DFT results

| Formula | Symmetry | Method | ρ [g/cm^3] | Formation energy with respect to competing phases [meV per atom] | Density of states at the Fermi energy [per eV per atom] |
|---|---|---|---|---|---|
| Zn3Cr3O8 | R-3m | r2SCAN+U | 5.50 | 28 | 0.28 |